{"formula": "unsupported (100) slab of rutile SnO2 (space group P42/mnm) containing 6 cation layers", "case": "clean film held at -2% biaxial lattice strain", "xc": "r²SCAN+rVV10", "remark": "not checked against measurements; the k-mesh can miss a band edge", "ionization energy averaged over both surfaces [eV]": 8.53, "χ (mean of both faces) [eV]": 6.23, "calculated band-gap energy (counting any surface states) [eV]": 2.30}
{"formula": "a free-standing (100) film of 4 cation layers cut from rock salt (Fm-3m) GaN", "case": "bare", "xc": "HSE06 on r²SCAN+rVV10 geometries", "remark": "this method missed its lab check; the k-mesh can miss a band edge", "ionisation energy from the bulk band edge (mean of both faces) [eV]": 5.06}
{"formula": "a free-standing (201) film of 12 cation layers cut from antipolar orthorhombic (Pbca) HfO2", "case": "indexed on a 10.0 × 5.2 × 5.0 Å cell, bare", "xc": "r²SCAN+rVV10", "remark": "not checked against measurements; the k-mesh can miss a band edge", "ionization energy averaged over both surfaces [eV]": 6.16, "χ (mean of both faces) [eV]": 1.88, "calculated band-gap energy (counting any surface states) [eV]": 4.28}
{"formula": "a free-standing (110) film of 8 cation layers cut from monoclinic (P21/c) ZrO2", "case": "with 1 H2O taken up on each face per 39 Å² cell", "xc": "one-shot HSE06 on r²SCAN+rVV10 orbitals and geometries", "remark": "this method missed its lab check; sensitive to the arrangement of H; the k-mesh can miss a band edge", "ionisation energy from the bulk band edge (mean of both faces) [eV]": 7.61}
{"formula": "freestanding Hf0.5Zr0.5O2 membrane with (-101) faces and 12 cation layers, derived from the monoclinic P21/c polymorph", "case": "alternating Hf and Zr planes, bare surfaces", "xc": "one-shot HSE06 on r²SCAN+rVV10 orbitals and geometries", "remark": "not checked against measurements; the k-mesh can miss a band edge", "ionization energy averaged over both surfaces [eV]": 7.63, "χ (mean of both faces) [eV]": 2.10, "calculated band-gap energy (counting any surface states) [eV]": 5.54}
{"formula": "a free-standing (110) film of 10 cation layers cut from rock salt (Fm-3m) MgO", "case": "2×2 cell, with 1 × (O replaced by 2 Cl) on each face per 50 Å² cell", "xc": "one-shot HSE06 on r²SCAN+rVV10 orbitals and geometries", "remark": "not checked against measurements; the k-mesh can miss a band edge", "ionization energy averaged over both surfaces [eV]": 7.52, "χ (mean of both faces) [eV]": 2.95, "calculated band-gap energy (counting any surface states) [eV]": 4.58}
{"formula": "free-standing α-Al2O3(11-20) slab (corundum, R-3c) with 6 cation layers", "case": "lattice allowed to relax in the film plane, areas evaluated as cut, nothing adsorbed, axes of the 4.8 × 4.8 × 13.0 Å cell", "xc": "one-shot HSE06 on r²SCAN+rVV10 orbitals and geometries", "remark": "this method missed its lab check; the k-mesh can miss a band edge", "ionisation energy from the bulk band edge (mean of both faces) [eV]": 9.66}
{"formula": "freestanding (100)-oriented HfO2 thin film 6 cation layers thick, cut from the ferroelectric orthorhombic Pca2_1 phase", "case": "polar axis c, 1×2 cell, bare, doped with 1 Al for Hf and 1 interstitial H per 51 Å² cell, dopants in the outermost cation layer", "xc": "r²SCAN+rVV10", "remark": "not checked against measurements; the doped film is only metastable; the k-mesh can miss a band edge", "E_vac − E_VBM at the surface closest to the dopants [eV]": 7.54, "ionization energy at the surface far from the dopants [eV]": 7.67, "EA (surface nearest the dopants) [eV]": 3.23, "far-side electron affinity [eV]": 3.37, "calculated band-gap energy (counting any surface states) [eV]": 4.31}
{"formula": "free-standing (0001) film of 12 cation layers cut from layered hexagonal (P63/mmc) AlN", "case": "indexing cell: 3.3 × 3.3 × 4.1 Å, adsorbates: none", "xc": "one-shot HSE06 on r²SCAN+rVV10 orbitals and geometries", "remark": "not checked against measurements; the k-mesh can miss a band edge", "ionization energy averaged over both surfaces [eV]": 5.77, "χ (mean of both faces) [eV]": 1.42, "calculated band-gap energy (counting any surface states) [eV]": 4.36}
{"formula": "a free-standing (101) film of 4 cation layers cut from anatase (I41/amd) TiO2", "case": "2×1 cell, with 2 × (O replaced by NH) on each face per 39 Å² cell", "xc": "HSE06 on r²SCAN+rVV10 geometries", "remark": "this method missed its lab check; sensitive to the arrangement of H; the k-mesh can miss a band edge", "ionisation energy from the bulk band edge (mean of both faces) [eV]": 7.13}
{"formula": "free-standing α-Ga2O3(0001) slab (corundum, R-3c) with 6 cation layers", "case": "indexed with a = 5.0 Å, b = 5.0 Å, c = 13.4 Å, coverage of 1 HF per 22 Å² on each surface", "xc": "r²SCAN+rVV10", "remark": "the same calculation in HSE06 missed its lab check; sensitive to the arrangement of H; the k-mesh can miss a band edge", "ionisation energy from the bulk band edge (mean of both faces) [eV]": 9.77}